Calculated properties

Within r2SCAN+U, tetragonal Mn₅H₂F₈ (I4₁md, No. 109) is found to have a magnetization M of 0.0 μB/atom.
cubic potassium iron aluminum hydride (KFeAlH₆) (F4̄3m, No. 216) was studied in PBE, where its magnetization M equals 0.0 μB/atom.
CaZn3Mn4O12 (Im-3) was studied in PBE, where its atomic volume equals 10 Å3/atom.
hexagonal Cu₃Mn₃SiP₂ (P6̄2m, No. 189) was studied in r2SCAN (remark: the magnetic order is undecided), where its maximum atomic magnetic moment μ_max equals 3.77 μ_B, its magnetic polarization J equals 0.00 T, its magnitude of the spin polarisation P at the Fermi energy equals 0.0 % and its energy advantage of parallel spin alignment over the best alternative arrangement equals -207.9 meV per magnetic atom.